DFT results

At the DFT-HSE06 level, GeS2 (I-42d) (-2.4% uniaxial strain along [110]) shows a theoretical VBM–CBM gap of 3.8 eV. Measurements on unstrained GeS2 (phase not stated) find a band gap of 3.4 eV.